Relaxed structures from a DFT study of MoO2F2 adsorbed on Mo(110) precovered with 10.7 CO per nm²

They can include metastable forms and reference structures, such as a clean host or a free molecule. Learned potentials proposed many of the starting structures, and made any amorphous part.

A slab (C12F2Mo65O14), relaxed in rev-vdW-DF2 with the first 32 atoms held:
93
Lattice="10.9074 0 0 -3.6358 10.2836 0 0 0 27.5" pbc="T T F"
Mo 0 0 6
Mo 2.727 0 6
Mo 5.454 0 6
Mo 8.181 0 6
Mo -0.909 2.571 6
Mo 1.818 2.571 6
Mo 4.545 2.571 6
Mo 7.272 2.571 6
Mo -1.818 5.142 6
Mo 0.909 5.142 6
Mo 3.636 5.142 6
Mo 6.363 5.142 6
Mo -2.727 7.713 6
Mo 0 7.713 6
Mo 2.727 7.713 6
Mo 5.454 7.713 6
Mo 0.909 1.285 8.226
Mo 3.636 1.285 8.226
Mo 6.363 1.285 8.226
Mo 9.089 1.285 8.226
Mo 0 3.856 8.226
Mo 2.727 3.856 8.226
Mo 5.454 3.856 8.226
Mo 8.181 3.856 8.226
Mo -0.909 6.427 8.226
Mo 1.818 6.427 8.226
Mo 4.545 6.427 8.226
Mo 7.272 6.427 8.226
Mo -1.818 8.998 8.226
Mo 0.909 8.998 8.226
Mo 3.636 8.998 8.226
Mo 6.363 8.998 8.226
Mo 1.802 2.562 10.422
Mo 7.299 2.563 10.448
Mo 3.628 5.14 10.437
Mo 0.902 5.151 10.44
Mo 8.154 7.718 10.45
Mo 1.838 10.266 10.45
Mo 4.555 10.281 10.436
Mo 7.26 10.272 10.428
Mo 4.563 2.538 10.471
Mo -0.907 2.585 10.468
Mo 6.337 5.121 10.468
Mo -1.803 5.157 10.473
Mo -0.012 7.713 10.464
Mo 2.74 7.707 10.495
Mo 5.445 7.705 10.451
Mo -0.897 10.281 10.452
Mo 2.726 3.869 12.468
Mo 0.963 1.331 12.649
Mo -0.956 6.476 12.607
Mo 6.456 1.238 12.655
Mo 9.146 1.3 12.698
Mo 3.723 1.363 12.663
Mo 5.478 3.823 12.696
Mo 8.15 3.86 12.703
Mo 7.305 6.49 12.694
Mo 3.643 8.948 12.73
Mo 0.902 9.047 12.72
Mo 6.358 9.018 12.692
Mo -1.809 9.059 12.686
Mo 0.013 3.925 12.768
Mo 1.746 6.447 12.76
Mo 4.545 6.381 12.85
O 3.883 3.038 13.966
O 1.676 4.705 14.031
C 0.72 7.203 14.387
C 0.193 9.857 14.439
C 0.888 2.099 14.525
C 7.281 4.302 14.48
C -0.907 4.476 14.488
C 8.219 6.959 14.453
C 5.653 9.568 14.523
C -2.543 9.691 14.485
C 5.997 1.565 14.623
C 8.776 1.925 14.603
C 5.356 6.763 14.682
C 2.951 8.997 14.653
Mo 3.48 4.886 14.807
O 0.373 7.236 15.503
O 0.999 2.389 15.643
O 7.094 4.427 15.621
O -1.005 4.69 15.625
O -2.432 7.065 15.584
O -2.678 9.82 15.633
O 0.025 10.161 15.553
O 8.728 2.089 15.748
O 5.508 9.674 15.671
O 5.823 1.688 15.753
O 5.632 6.946 15.796
O 2.757 8.995 15.791
F 2.807 6.115 16.037
F 4.606 4.28 16.154

A slab (C12F2Mo65O14), relaxed in rev-vdW-DF2 with the first 32 atoms held:
93
Lattice="10.9074 0 0 -3.6358 10.2836 0 0 0 27.5" pbc="T T F"
Mo 0 0 6
Mo 2.727 0 6
Mo 5.454 0 6
Mo 8.181 0 6
Mo -0.909 2.571 6
Mo 1.818 2.571 6
Mo 4.545 2.571 6
Mo 7.272 2.571 6
Mo -1.818 5.142 6
Mo 0.909 5.142 6
Mo 3.636 5.142 6
Mo 6.363 5.142 6
Mo -2.727 7.713 6
Mo 0 7.713 6
Mo 2.727 7.713 6
Mo 5.454 7.713 6
Mo 0.909 1.285 8.226
Mo 3.636 1.285 8.226
Mo 6.363 1.285 8.226
Mo 9.089 1.285 8.226
Mo 0 3.856 8.226
Mo 2.727 3.856 8.226
Mo 5.454 3.856 8.226
Mo 8.181 3.856 8.226
Mo -0.909 6.427 8.226
Mo 1.818 6.427 8.226
Mo 4.545 6.427 8.226
Mo 7.272 6.427 8.226
Mo -1.818 8.998 8.226
Mo 0.909 8.998 8.226
Mo 3.636 8.998 8.226
Mo 6.363 8.998 8.226
Mo 9.994 2.57 10.434
Mo -1.809 5.139 10.427
Mo 0.901 5.135 10.424
Mo 6.379 5.128 10.45
Mo -2.702 7.703 10.448
Mo 2.717 7.713 10.425
Mo 2.735 0 10.465
Mo 5.435 0.019 10.45
Mo 8.178 0.009 10.458
Mo 1.818 2.57 10.451
Mo 4.544 2.577 10.454
Mo 7.268 2.574 10.476
Mo 3.648 5.146 10.453
Mo 0 7.726 10.473
Mo 5.48 7.69 10.471
Mo 7.277 10.265 10.466
Mo 3.632 9 12.466
Mo 1.863 6.468 12.65
Mo 9.037 1.188 12.735
Mo 0.859 1.279 12.697
Mo 3.573 1.318 12.693
Mo -0.022 3.85 12.669
Mo 8.179 3.794 12.706
Mo 2.724 3.895 12.684
Mo 5.443 3.913 12.713
Mo -0.851 6.444 12.701
Mo 7.371 6.381 12.654
Mo 4.632 6.499 12.661
Mo 6.391 8.938 12.698
Mo -1.829 8.992 12.71
Mo 6.288 1.306 12.784
Mo 0.946 9.062 12.795
O 4.817 8.19 13.957
O 2.64 9.874 14.051
C -0.114 1.791 14.425
C 2.667 1.85 14.443
C 4.709 4.708 14.433
C 5.403 2.044 14.484
C -0.811 4.45 14.452
C 1.916 4.491 14.456
C 1.907 7.204 14.542
C -2.561 9.526 14.52
C 7.48 3.896 14.623
C 6.931 6.75 14.62
C -1.175 7.105 14.603
C 0.156 9.613 14.583
Mo 4.492 10.081 14.761
O 4.521 5.021 15.541
O -0.33 1.912 15.566
O 2.47 1.956 15.587
O 5.181 2.134 15.622
O -0.943 4.549 15.604
O 1.757 4.606 15.603
O 2.057 7.48 15.658
O -2.7 9.662 15.664
O 0.083 9.759 15.73
O 7.293 3.947 15.761
O 6.762 6.881 15.751
O -1.209 7.252 15.75
F 7.634 1.131 15.961
F 5.739 9.539 16.025

A slab (C12F2Mo65O14), relaxed in rev-vdW-DF2 with the first 32 atoms held:
93
Lattice="10.9074 0 0 -3.6358 10.2836 0 0 0 27.5" pbc="T T F"
Mo 0 0 6
Mo 2.727 0 6
Mo 5.454 0 6
Mo 8.181 0 6
Mo -0.909 2.571 6
Mo 1.818 2.571 6
Mo 4.545 2.571 6
Mo 7.272 2.571 6
Mo -1.818 5.142 6
Mo 0.909 5.142 6
Mo 3.636 5.142 6
Mo 6.363 5.142 6
Mo -2.727 7.713 6
Mo 0 7.713 6
Mo 2.727 7.713 6
Mo 5.454 7.713 6
Mo 0.909 1.285 8.226
Mo 3.636 1.285 8.226
Mo 6.363 1.285 8.226
Mo 9.089 1.285 8.226
Mo 0 3.856 8.226
Mo 2.727 3.856 8.226
Mo 5.454 3.856 8.226
Mo 8.181 3.856 8.226
Mo -0.909 6.427 8.226
Mo 1.818 6.427 8.226
Mo 4.545 6.427 8.226
Mo 7.272 6.427 8.226
Mo -1.818 8.998 8.226
Mo 0.909 8.998 8.226
Mo 3.636 8.998 8.226
Mo 6.363 8.998 8.226
Mo 1.802 2.559 10.422
Mo 7.296 2.562 10.446
Mo 3.626 5.142 10.432
Mo 5.431 7.717 10.434
Mo 4.547 10.282 10.434
Mo 7.26 10.269 10.428
Mo 2.74 0.003 10.453
Mo 4.57 2.548 10.471
Mo -0.907 2.585 10.469
Mo -1.799 5.138 10.453
Mo 6.362 5.145 10.499
Mo 0.887 5.157 10.45
Mo 0.004 7.72 10.451
Mo 2.733 7.707 10.498
Mo 8.166 7.701 10.467
Mo 1.839 10.268 10.452
Mo 2.726 3.872 12.463
Mo 0.955 1.335 12.647
Mo 7.241 6.436 12.612
Mo 6.455 1.244 12.659
Mo 9.147 1.305 12.701
Mo 3.719 1.353 12.657
Mo 5.476 3.806 12.7
Mo 8.169 3.855 12.696
Mo -0.97 6.46 12.68
Mo -1.823 9.035 12.687
Mo 3.64 8.955 12.726
Mo 6.356 9.014 12.671
Mo 0.901 9.054 12.713
Mo 0.031 3.918 12.786
Mo 4.537 6.384 12.834
Mo 1.749 6.451 12.788
O 3.878 3.039 13.96
O 1.709 4.702 14.049
C -1.949 7.02 14.375
C 0.167 9.851 14.43
C 0.935 2.069 14.539
C 7.363 4.401 14.463
C -0.813 4.498 14.542
C 0.845 7.182 14.485
C -2.613 9.649 14.457
C 5.615 9.638 14.472
C 5.992 1.611 14.616
C 8.768 1.989 14.583
C 5.437 6.838 14.603
C 2.95 9.06 14.646
Mo 3.534 4.899 14.795
O -2.264 7.088 15.497
O -0.017 10.164 15.54
O 7.194 4.596 15.596
O 0.578 7.277 15.613
O 5.476 9.747 15.622
O -2.746 9.768 15.608
O 5.817 1.738 15.747
O 8.716 2.152 15.729
O 1.058 2.349 15.658
O -0.906 4.652 15.688
O 5.802 7.036 15.69
O 2.768 9.085 15.786
F 4.728 4.321 16.094
F 2.94 6.141 16.051

A slab (C12F2Mo65O14), relaxed in rev-vdW-DF2 with the first 32 atoms held:
93
Lattice="10.9074 0 0 -3.6358 10.2836 0 0 0 27.5" pbc="T T F"
Mo 0 0 6
Mo 2.727 0 6
Mo 5.454 0 6
Mo 8.181 0 6
Mo -0.909 2.571 6
Mo 1.818 2.571 6
Mo 4.545 2.571 6
Mo 7.272 2.571 6
Mo -1.818 5.142 6
Mo 0.909 5.142 6
Mo 3.636 5.142 6
Mo 6.363 5.142 6
Mo -2.727 7.713 6
Mo 0 7.713 6
Mo 2.727 7.713 6
Mo 5.454 7.713 6
Mo 0.909 1.285 8.226
Mo 3.636 1.285 8.226
Mo 6.363 1.285 8.226
Mo 9.089 1.285 8.226
Mo 0 3.856 8.226
Mo 2.727 3.856 8.226
Mo 5.454 3.856 8.226
Mo 8.181 3.856 8.226
Mo -0.909 6.427 8.226
Mo 1.818 6.427 8.226
Mo 4.545 6.427 8.226
Mo 7.272 6.427 8.226
Mo -1.818 8.998 8.226
Mo 0.909 8.998 8.226
Mo 3.636 8.998 8.226
Mo 6.363 8.998 8.226
Mo 2.74 0.003 10.449
Mo 1.816 2.57 10.435
Mo 7.294 2.553 10.441
Mo 9.995 2.563 10.445
Mo 0.885 5.123 10.41
Mo 9.086 5.141 10.434
Mo -2.719 7.718 10.448
Mo -0.01 7.727 10.434
Mo 8.185 -0.001 10.468
Mo 4.562 2.586 10.473
Mo 3.609 5.137 10.467
Mo 6.354 5.13 10.464
Mo 2.744 7.716 10.45
Mo 5.443 7.712 10.463
Mo -3.628 10.282 10.456
Mo 1.838 10.271 10.472
Mo 5.475 3.875 12.619
Mo 1.711 6.424 12.569
Mo 0.942 1.343 12.682
Mo 3.649 1.32 12.677
Mo 6.371 1.305 12.693
Mo 9.088 1.294 12.702
Mo 0.012 3.882 12.671
Mo 2.752 3.943 12.668
Mo 8.172 3.874 12.674
Mo -0.896 6.449 12.704
Mo 4.6 6.454 12.681
Mo 7.306 6.454 12.685
Mo -1.778 9.022 12.685
Mo 0.934 9.01 12.712
Mo 6.4 9.039 12.673
Mo 3.614 8.922 12.857
O 4.149 4.8 13.957
C 2.821 1.926 14.428
C 5.539 2.028 14.4
C 7.376 4.551 14.421
O 4.15 7.425 14.437
C 0.14 1.905 14.463
C 8.316 1.977 14.458
C -0.544 4.502 14.536
C 6.774 7.167 14.514
C -2.482 9.61 14.496
C 5.7 9.717 14.462
C -1.264 7.088 14.604
C 0.25 9.546 14.555
C 2.911 9.787 14.567
Mo 2.729 6.22 14.8
O 5.367 2.339 15.51
O -0.019 1.98 15.612
O 2.675 2.139 15.561
O 8.154 2.107 15.603
O 7.099 4.632 15.551
O -2.619 9.738 15.642
O 5.563 9.827 15.612
O -0.707 4.589 15.68
O -1.344 7.242 15.746
O 6.643 7.306 15.656
O 0.103 9.718 15.691
O 2.82 9.964 15.71
F 2.287 4.755 15.86
F 1.733 7.335 15.904

A slab (C12F2Mo65O14), relaxed in rev-vdW-DF2 with the first 32 atoms held:
93
Lattice="10.9074 0 0 -3.6358 10.2836 0 0 0 27.5" pbc="T T F"
Mo 0 0 6
Mo 2.727 0 6
Mo 5.454 0 6
Mo 8.181 0 6
Mo -0.909 2.571 6
Mo 1.818 2.571 6
Mo 4.545 2.571 6
Mo 7.272 2.571 6
Mo -1.818 5.142 6
Mo 0.909 5.142 6
Mo 3.636 5.142 6
Mo 6.363 5.142 6
Mo -2.727 7.713 6
Mo 0 7.713 6
Mo 2.727 7.713 6
Mo 5.454 7.713 6
Mo 0.909 1.285 8.226
Mo 3.636 1.285 8.226
Mo 6.363 1.285 8.226
Mo 9.089 1.285 8.226
Mo 0 3.856 8.226
Mo 2.727 3.856 8.226
Mo 5.454 3.856 8.226
Mo 8.181 3.856 8.226
Mo -0.909 6.427 8.226
Mo 1.818 6.427 8.226
Mo 4.545 6.427 8.226
Mo 7.272 6.427 8.226
Mo -1.818 8.998 8.226
Mo 0.909 8.998 8.226
Mo 3.636 8.998 8.226
Mo 6.363 8.998 8.226
Mo 5.426 0.014 10.416
Mo 8.155 0.008 10.442
Mo 4.535 2.559 10.431
Mo 3.633 5.142 10.439
Mo -2.706 7.724 10.417
Mo 0.01 7.718 10.435
Mo 7.269 10.277 10.45
Mo 1.806 2.567 10.452
Mo 7.276 2.577 10.465
Mo 9.985 2.577 10.468
Mo 0.915 5.139 10.455
Mo 6.365 5.124 10.471
Mo 9.091 5.131 10.46
Mo 2.755 7.723 10.477
Mo 5.475 7.691 10.488
Mo -0.914 10.281 10.459
Mo 5.449 3.857 12.591
Mo 7.402 6.445 12.634
Mo 3.612 9.046 12.594
Mo 6.301 9.032 12.602
Mo 6.338 1.245 12.652
Mo 0.902 1.268 12.697
Mo 3.637 1.276 12.701
Mo 9.077 1.278 12.706
Mo 0.004 3.852 12.701
Mo 2.763 3.855 12.684
Mo -0.86 6.372 12.687
Mo 1.861 6.42 12.68
Mo 0.917 8.97 12.678
Mo 8.159 3.834 12.819
Mo 4.633 6.419 12.775
Mo -1.818 8.935 12.763
O 4.859 8.129 13.972
O 7.49 8.097 13.977
C 6.248 5.387 14.193
C 9.829 0.454 14.391
C 3.691 3.318 14.412
O 6.539 4.11 14.414
C 1.895 8.443 14.38
C 1.658 0.707 14.49
C 4.413 0.705 14.485
C 7.101 0.922 14.511
C 0.848 3.314 14.475
C 2.502 5.787 14.495
C -0.811 8.467 14.479
C 9.004 3.177 14.565
C -0.529 5.772 14.605
Mo 6.185 7.075 15.142
O 9.97 0.046 15.483
O 4.021 3.264 15.528
O 2.252 8.396 15.491
O 1.79 0.582 15.641
O 4.552 0.564 15.631
O 7.284 0.786 15.648
O 1.048 3.222 15.618
O 2.644 5.654 15.641
O -0.667 8.379 15.631
O 9.143 3.036 15.709
O -0.44 5.618 15.748
F 7.595 6.676 16.287
F 4.907 6.895 16.465

A slab (C12F2Mo65O14), relaxed in rev-vdW-DF2 with the first 32 atoms held:
93
Lattice="10.9074 0 0 -3.6358 10.2836 0 0 0 27.5" pbc="T T F"
Mo 0 0 6
Mo 2.727 0 6
Mo 5.454 0 6
Mo 8.181 0 6
Mo -0.909 2.571 6
Mo 1.818 2.571 6
Mo 4.545 2.571 6
Mo 7.272 2.571 6
Mo -1.818 5.142 6
Mo 0.909 5.142 6
Mo 3.636 5.142 6
Mo 6.363 5.142 6
Mo -2.727 7.713 6
Mo 0 7.713 6
Mo 2.727 7.713 6
Mo 5.454 7.713 6
Mo 0.909 1.285 8.226
Mo 3.636 1.285 8.226
Mo 6.363 1.285 8.226
Mo 9.089 1.285 8.226
Mo 0 3.856 8.226
Mo 2.727 3.856 8.226
Mo 5.454 3.856 8.226
Mo 8.181 3.856 8.226
Mo -0.909 6.427 8.226
Mo 1.818 6.427 8.226
Mo 4.545 6.427 8.226
Mo 7.272 6.427 8.226
Mo -1.818 8.998 8.226
Mo 0.909 8.998 8.226
Mo 3.636 8.998 8.226
Mo 6.363 8.998 8.226
Mo 5.442 0.007 10.418
Mo 7.26 2.578 10.418
Mo 9.077 5.149 10.418
Mo -0.012 7.72 10.418
Mo 1.836 2.555 10.457
Mo 4.548 2.568 10.457
Mo 9.997 2.569 10.488
Mo 0.908 5.14 10.488
Mo 3.654 5.127 10.458
Mo 6.365 5.138 10.458
Mo -2.724 7.709 10.458
Mo 2.726 7.711 10.487
Mo 5.472 7.697 10.458
Mo -3.618 10.268 10.458
Mo -0.907 10.279 10.457
Mo 4.543 10.282 10.487
Mo 9.059 1.299 12.624
Mo -0.032 3.87 12.625
Mo 1.787 6.441 12.625
Mo 3.605 9.011 12.625
Mo 0.914 1.277 12.685
Mo 3.652 1.265 12.707
Mo 6.359 1.275 12.66
Mo 2.73 3.846 12.685
Mo 5.469 3.837 12.71
Mo 8.176 3.846 12.661
Mo -0.913 6.417 12.662
Mo 4.548 6.417 12.684
Mo 7.287 6.408 12.711
Mo -1.802 8.978 12.71
Mo 0.905 8.987 12.661
Mo 6.367 8.989 12.684
C -0.05 1.936 14.337
C 1.774 4.512 14.338
C 3.591 7.082 14.338
C 5.406 9.65 14.338
C 2.945 1.745 14.544
C 4.771 4.304 14.567
C 6.595 6.868 14.572
C -2.502 9.442 14.569
C 6.124 1.383 14.694
C 7.945 3.955 14.696
C -1.137 6.528 14.697
C 0.677 9.107 14.695
O -0.432 2.19 15.416
O 1.404 4.769 15.422
O 3.215 7.339 15.419
O 5.03 9.907 15.419
O 2.751 1.883 15.686
O 4.57 4.437 15.703
O 6.399 6.997 15.709
O -2.706 9.575 15.704
O 6.044 1.415 15.843
O 7.864 3.99 15.845
O -1.215 6.564 15.847
O 0.602 9.148 15.844
F 1.162 2.765 18.056
F 4.257 2.544 18.212
O 2.53 0.21 18.311
Mo 2.622 1.841 18.736
O 2.54 1.893 20.419
